Simulation summary

With MS2, we obtain for SnPdCuAg(100) (Pmn21) (4.5 Å film) a density of states within about 0.2 eV of the Fermi level of 0.543 states/eV per atom.
Calculations on the (010) surface of Ti2HfCN2 (Imm2) (8.7 Å film) with optB86b-vdW yield a density of states within about 0.2 eV of the Fermi level of 0.290 states/eV per atom.
Calculations on rock-salt titanium mononitride(001) (Fm-3m) (8.4 Å film) with GGA-PBEsol yield a density of states within about 0.2 eV of the Fermi level of 0.513 states/eV per atom.
Calculations on rock-salt scandium monoselenide with GGA-PBEsol yield a density of states within about 0.2 eV of the Fermi level of 0.588 states/eV per atom and a mean Fermi velocity of 6.713 10⁵ m/s.
With DFT-LDA, we obtain for B2 AlIr(110) (Pm-3m) (14.8 Å film) a density of states within about 0.2 eV of the Fermi level of 0.270 states/eV per atom.
With r²SCAN+SOC, we obtain for a sheet of HfTaSe4 (C2/m) (4 layers) a density of states within about 0.2 eV of the Fermi level of 0.366 states/eV per atom.
Calculations on SnInAu(0001) (R-3m) (22.9 Å film) with PBE+D3(BJ) yield a density of states within about 0.2 eV of the Fermi level of 0.391 states/eV per atom.
Calculations on InNi2La2(100) (P4/mbm) (7.5 Å film) with r²SCAN yield a density of states within about 0.2 eV of the Fermi level of 0.714 states/eV per atom.